{"formula": "C3H9AlCl2OSi", "sg": "P2_1/c", "xc": "r2SCAN+rVV10", "Bader volume averaged over Al sites [Å³]": 4.1, "Bader volume averaged over H sites [Å³]": 7.4, "Bader volume averaged over Si sites [Å³]": 4.2, "Bader volume averaged over C sites [Å³]": 15.0, "Bader volume averaged over O sites [Å³]": 16.5, "Bader volume averaged over Cl sites [Å³]": 36.7}
{"formula": "Mg7Au2In", "sg": "I4/mmm", "xc": "DFT-r2SCAN", "Bader volume averaged over Mg sites [Å³]": 8.2, "Bader volume averaged over Au sites [Å³]": 53.0, "Bader volume averaged over In sites [Å³]": 54.1}
{"formula": "tetragonal garnet CaGeO3", "xc": "DFT-r2SCAN", "Bader volume averaged over Ca sites [Å³]": 11.3, "Bader volume averaged over Ge sites [Å³]": 7.5, "Bader volume averaged over O sites [Å³]": 13.9}
{"formula": "MgIn2I6", "sg": "R3", "xc": "r2SCAN+rVV10", "Bader volume averaged over Mg sites [Å³]": 6.6, "Bader volume averaged over In sites [Å³]": 24.4, "Bader volume averaged over I sites [Å³]": 49.8}
{"formula": "Pb2Ti4O9F2", "sg": "C2/m", "xc": "DFT-r2SCAN", "Bader volume averaged over Pb sites [Å³]": 20.2, "Bader volume averaged over Ti sites [Å³]": 6.9, "Bader volume averaged over O sites [Å³]": 13.2, "Bader volume averaged over F sites [Å³]": 12.3}
{"formula": "ZrNbNi2Ge4", "sg": "P4mm", "xc": "DFT-r2SCAN", "Bader volume averaged over Zr sites [Å³]": 14.1, "Bader volume averaged over Nb sites [Å³]": 14.5, "Bader volume averaged over Ni sites [Å³]": 12.1, "Bader volume averaged over Ge sites [Å³]": 17.8}
{"formula": "Nb2C", "sg": "P-3m1", "xc": "DFT-r2SCAN", "Bader volume averaged over Nb sites [Å³]": 15.5, "Bader volume averaged over C sites [Å³]": 11.3}
{"formula": "YPd6O8", "sg": "Fm-3m", "xc": "DFT-r2SCAN", "Bader volume averaged over Y sites [Å³]": 11.7, "Bader volume averaged over Pd sites [Å³]": 19.8, "Bader volume averaged over O sites [Å³]": 10.7}